Computed values

According to r²SCAN+rVV10, silicon-doped monoclinic HfO2, S.G. P21/c, 6.25% cation-site doping, 3.12% of O sites vacant and uncompensated (stress-free, one quasi-random Hf30Si2O62 cell) has a density of 9.756 g/cm³ and an effective polar phonon frequency of 346 cm-1.